Computed values

## interstitial N2 in a-InGaZnO with In:Ga:Zn = 5:1:6, charge 0, as an N2 molecule, with N bonded to no metal, and N bonded to Zn at 2.44 Å
r2SCAN results
remark: a learned potential made the glass
N–N bond distance: 1.097 Å
wavenumber of the highest harmonic normal mode of the defect in a frozen host: 2347 cm^-1
average partial charge of that nitrogen from Bader analysis: -0.06 e